Simulation summary

## ZrO2 (polar orthorhombic, No. 29) doped with Ca and Nb on 6.25% and 12.5% of the cation sites respectively, stress-free, one Zr26Nb4Ca2O64 SQS, monodomain, 1 = long axis, 3 = polarization direction with fluorite as the nonpolar reference
r2SCAN+rVV10 results
clamped-ion piezoelectric coefficient e33: 0.63 C/m²
ion-relaxation contribution to e33: -2.09 C/m²
frozen-ion elastic constant C33: 423 GPa

## polar orthorhombic HfO2 (space group Pca2_1) with compensating V_O on 1.56% of O sites and La on 6.25% of cation sites, the dopants filling adjacent cation planes normal to the b axis in turn, no applied stress, Hf30La2O63 model cell, single-domain crystal, axis convention: 1 the longest axis, 3 parallel to P on the fluorite-referenced branch
r2SCAN+rVV10 results
clamped-ion piezoelectric coefficient e33: 0.57 C/m²
ion-relaxation contribution to e33: -2.27 C/m²
frozen-ion elastic constant C33: 437 GPa